When Cu substituting for Ru in YRu2GeP (I4mm) (1 in 10) is calculated with DFT-HSE06, the density of states within about 0.4 eV of the Fermi level is 0.300 states/eV per atom.
When GaAl2N2As (#1) is calculated with DFT-PBEsol, the density of states within about 0.4 eV of the Fermi level is 0.076 states/eV per atom.
We ran r²SCAN+D3(BJ) on a neutral Ti monovacancy (VTi) in Ti2TaRu6Al3 (#164) (36 atoms/cell) and found that its density of states within about 0.4 eV of the Fermi level is 0.629 states/eV per atom.
We ran HSEsol on a Cu atom occupying a Ru lattice site (CuRu) in SrRu2SiP (#107) (1 of 10 replaced) and found that its density of states within about 0.4 eV of the Fermi level is 0.249 states/eV per atom.
When Zr2In3 (#83) is calculated with DFT-HSE06, the density of states within about 0.4 eV of the Fermi level is 0.395 states/eV per atom.
We ran DFT-r2SCAN on Sr substituting for Ca (9-fold site) in Ca5Cu2Cd (Fmmm) (1 in 20) and found that its density of states within about 0.4 eV of the Fermi level is 0.660 states/eV per atom.
When a Li atom occupying a Pd lattice site (LiPd) (14-fold site) in Sc4IrPd3 (#123) (1 of 12 replaced) is calculated with DFT-r2SCAN, the density of states within about 0.4 eV of the Fermi level is 0.616 states/eV per atom.
We ran DFT-PBEsol on Ba4SrIn6 (#187) and found that its density of states within about 0.4 eV of the Fermi level is 0.701 states/eV per atom.
When a neutral Co monovacancy (VCo) (site 1 of 3) in Ru2RhCo3Al6 (#6) (36 atoms/cell) is calculated with HISS, the density of states within about 0.4 eV of the Fermi level is 0.172 states/eV per atom.
We ran GAM on Ni6Au2Sn4BiSb (#1) and found that its density of states within about 0.4 eV of the Fermi level is 0.490 states/eV per atom.
We ran TM on ScHfTi6 (#38) and found that its density of states within about 0.4 eV of the Fermi level is 1.120 states/eV per atom.
When a neutral Au interstitial (Au_i) in SrAu10Zn2 (#2) (26 atoms/cell) is calculated with SOGGA11, the density of states within about 0.4 eV of the Fermi level is 0.284 states/eV per atom.